Computed values

DFT-HSE06 predicts that Na incorporated on the Ag sublattice in AgBa2O3 [Immm, no. 71] (1 of 5 replaced) has a substitutional energy of -1.60 eV.
PET-OMAD-S (machine-learned potential) predicts that Y substituting for Sr in SrLa2Ag [P4mm] (1 in 8) (remark: doubtful: it relaxed to a cell whose proportions differ from the given one's by over 8%) has a substitutional energy of 0.06 eV.
r2SCAN+rVV10 gives Al incorporated on the Ga sublattice (4-fold site) in FeGa4Sr [Pmma, no. 51] (1 of 16 replaced) (remark: doubtful: it includes the strain energy of another functional's geometry) a substitutional energy of -0.05 eV.
vdW-DF-cx gives S incorporated on the O sublattice (6-fold site) in tetragonal O3SrTi [I4/mcm, no. 140] (1 of 24 replaced) (remark: doubtful: it includes the strain energy of another functional's geometry) a substitutional energy of 4.40 eV.